According to PBE+D3, CaMg3O4 [Pm-3m] has an energy of mixing from CaO and MgO in the Fm-3m structure of 133.4 meV/atom.